Calculated properties

Q: What does Boltzmann equation in r²SCAN+U give for wolframite-type MnMoO4 (P2/c) (remark: without scattering by spins)?
A: The lattice thermal conductivity anisotropy κ_max/κ_min at room temperature (r2SCAN+U, BTE) is 2.63, the κ_lat along the lowest-conductivity axis (T = 300 K, BTE, r²SCAN+U) is 2.71 W/mK, the r2SCAN+U BTE lattice thermal conductivity κ_lat at room temperature, averaged over x, y and z is 4.76 W/mK and the average lattice thermal conductivity at room temperature for a grain size of 50 nm (r2SCAN+U) is 3.5 W/mK.

Q: What does r2SCAN give for the (110) surface plane of SrAg8Al4 (I4/mmm, #139)?
A: The surface formation energy is 1.0 J m-2.

Q: What does r2SCAN give for Ga2GeO5 (Pnnm)?
A: The ΔHf is -2.0 eV atom⁻¹.

Task: estimate the r2SCAN result for ScCoGa3 (Pnma, #62).
Answer: transport spin polarisation Pt (negative for minority spin) 0.00 %, smallest unscreened plasma frequency for any polarisation direction 2.17 eV, maximum directional plasma frequency ωp,max 4.18 eV, ρλ product 20.7 10⁻¹⁶ Ω m², best-axis resistivity scaling figure of merit ρ0 × λ 12.4 10⁻¹⁶ Ω m² and highest ρλ among the transport axes 35.8 10⁻¹⁶ Ω m²